First-principles data

Compound & Space group & Case & Functional & Result \\
\hline
foordite (SnNb2O6) & - & ε_biax = -4.5% in the (001) plane, all other strains zero & HSE06 & calculated smallest direct gap 2.268 eV \\
Mg2GaPN4 & Pmn21 & -0.8% biaxial strain in the (001) plane & HSE06 & calculated smallest direct gap 4.160 eV \\
In3 P1 Sb2 & P3m1, trigonal & - & PBEsol & density of states within about 0.2 eV of the Fermi level 0.059 states/eV per atom; shear modulus (Hill average) 22.16 GPa; Young's modulus (Hill average) 57.63 GPa; elastic constant C11 80.47 GPa; elastic constant C12 33.33 GPa; elastic constant C13 28.69 GPa \\
Hf2 Mn1 V3 & R-3m, rhombohedral & - & HSE06 & bulk modulus 179 GPa \\